Compound & Symmetry & Functional & ΔE$_f$ [eV atom⁻¹] \\
\hline
ZnCdTeSe & R3m & r2SCAN+rVV10 & -0.6 \\